Calculated properties

r²SCAN gives interstitial magnesium (Mg_i) in luzonite Ga3AlAs4 (atomically ordered alloy) (remark: the guest may have taken a host atom's site) a Bader charge of the Mg atom in charge state 0 of 1.58 e.